DFT results

Crystal, Symmetry, Functional, Remark, ω_max(Γ) [cm⁻¹]
Cs2PdI6, "Fm-3m, no. 225", r2SCAN meta-GGA, without LO-TO splitting, 195